First-principles data

Within DFT (PBEsol), the point defect V_N× in trigonal CGa₂NSc₄ (P3̄m1) (pure-element reservoirs, 32-atom supercell) is found to have a formation enthalpy of 4.63 eV.

Within r2SCAN+SOC, the point defect Pt_Rh× in tetragonal InPtRh₂ (P4/mmm) (pure-element reservoirs, 32-atom supercell) is found to have a formation enthalpy of -0.19 eV.

Within vdW-DF2, the point defect Bi_Sn× in cubic BiCuSn (F4̄3m) (pure-element reservoirs, 24-atom supercell) is found to have a formation enthalpy of 0.12 eV.

The point defect Seᵢ× in rhombohedral Ca₄MgSe₅ (R3̄m) (pure-element reservoirs, 40-atom supercell) was studied in optB88-vdW (remark: doubtful: it includes the strain energy of another functional's geometry), where its formation enthalpy equals 1.87 eV.

The point defect Alᵢ× in triclinic AlGaS₃ (P1) (pure-element reservoirs, 30-atom supercell) was studied in DFT (LDA) (remark: doubtful: it includes the strain energy of another functional's geometry), where its formation enthalpy equals 0.19 eV.

The point defect V_Br× in tetragonal BrCs₂N₃ (P4/mbm) (pure-element reservoirs, 24-atom supercell) was studied in DFT (r2SCAN), where its formation enthalpy equals 4.55 eV.

The point defect Pd_Pt× in tetragonal Ba₄Pd₂Pt (I4̄2d) (pure-element reservoirs, 28-atom supercell) was studied in DFT (PBEsol), where its formation enthalpy equals 0.48 eV.

A neutral Fe vacancy (site 4 of 5) in Fe8Pt3Ni (Pmmm) (48-atom cell, from the pure elements) was studied in SevenNet-l3i5 (machine-learned potential), where its formation enthalpy equals -0.09 eV.

The point defect V_O× (site 2 of 4) in orthorhombic NbO₉Sr₃Ti₂ (Cmmm) (pure-element reservoirs, 30-atom supercell) was studied in MACE-MPA-0 (machine-learned potential), where its formation enthalpy equals 5.81 eV.

The point defect Bᵢ× in rhombohedral Al₈YZr₃ (R3m) (pure-element reservoirs, 36-atom supercell) was studied in DFT (r2SCAN), where its formation enthalpy equals 1.98 eV.

Within hybrid DFT (HSE06), the point defect Ge_Pd× (site 3 of 3) in tetragonal CuGe₃Pd₄Sr₂ (P4̄m2) (pure-element reservoirs, 30-atom supercell) (remark: doubtful: it includes the strain energy of another functional's geometry) is found to have a formation enthalpy of 0.50 eV.

Within DFT (PBEsol), a neutral Ba vacancy in BaLaTe2 (R3m) (28-atom cell, from the pure elements) is found to have a formation enthalpy of 1.94 eV.

The point defect V_P× (3-fold site) in trigonal MnPPd (P31m) (pure-element reservoirs, 27-atom supercell) was studied in DFT (PBEsol), where its formation enthalpy equals 2.50 eV.

Within r2SCAN+SOC, the point defect Auᵢ× in orthorhombic AlAu₂Ba₆ (Fmmm) (pure-element reservoirs, 27-atom supercell) (remark: doubtful: it includes the strain energy of another functional's geometry) is found to have a formation enthalpy of -1.10 eV.

Within MS-PBEl, the point defect V_Hf× (site 1 of 3) in rhombohedral Hf₃N₅NbTi (R3m) (pure-element reservoirs, 40-atom supercell) (remark: doubtful: it includes the strain energy of another functional's geometry) is found to have a formation enthalpy of 1.83 eV.

Within DFT (r2SCAN), the point defect V_Cd× (site 3 of 4) in orthorhombic Cd₄Se₂Te₃Zn (Imm2) (pure-element reservoirs, 30-atom supercell) is found to have a formation enthalpy of 2.87 eV.